DFT results

Crystal, Case, Theory, Remark, Result
Si migration along the Ti-terminated Al(111)/TiN(111) coincidence interface, "matched at 13:12 surface cells, rotated by 16.1°, TiN strained by -1.7% and -1.7%", RPBE, the same calculation in r2SCAN missed its lab check; an idealized interface, energy of Si in the substitutional position above its ground-state configuration there 0.00 eV; E(Si_Al + V_Al pair) − E(most stable Si state there) 0.51 eV; energy of the Si interstitial/interstitialcy relative to the lowest-energy Si configuration there 1.16 eV
Si diffusion along the Σ17 (530)[001] symmetric tilt grain boundary in bcc W, -, RPBE, the same calculation in r2SCAN missed its lab check, energy of Si in the substitutional position above its ground-state configuration there 0.06 eV; E(Si_W + V_W pair) − E(most stable Si state there) 1.06 eV; energy of the Si interstitial/interstitialcy relative to the lowest-energy Si configuration there 0.00 eV
Si diffusion along the Σ5 (001) twist grain boundary in fcc Al, -, RPBE, the same calculation in r2SCAN missed its lab check, energy of Si in the substitutional position above its ground-state configuration there 0.00 eV; E(Si_Al + V_Al pair) − E(most stable Si state there) 0.43 eV; energy of the Si interstitial/interstitialcy relative to the lowest-energy Si configuration there 0.64 eV
Si diffusion along the coincidence interface of Cu(111) with Si-terminated 3C-SiC(111), "matched at 13:9 surface cells, rotated by 13.9°, SiC strained by -1.4% and -1.4%", r²SCAN, this method missed its lab check; an idealized interface, energy of Si in the substitutional position above its ground-state configuration there 0.00 eV; E(Si_Cu + V_Cu pair) − E(most stable Si state there) 1.02 eV; energy of the Si interstitial/interstitialcy relative to the lowest-energy Si configuration there 2.16 eV
Si diffusion along the coincidence interface of Cu(111) with Ru(0001), "matched at 13:12 surface cells, rotated by 16.1°, Ru strained by -2.7% and -2.7%", RPBE, the same calculation in r2SCAN missed its lab check; an idealized interface, energy of Si in the substitutional position above its ground-state configuration there 0.00 eV; E(Si_Cu + V_Cu pair) − E(most stable Si state there) 0.67 eV; energy of the Si interstitial/interstitialcy relative to the lowest-energy Si configuration there 0.95 eV
Si diffusion along the (20-21)[1-210] symmetric tilt grain boundary in hcp Ru, -, GGA-PBEsol, the same calculation in r2SCAN missed its lab check, energy of Si in the substitutional position above its ground-state configuration there 0.00 eV; E(Si_Ru + V_Ru pair) − E(most stable Si state there) 1.78 eV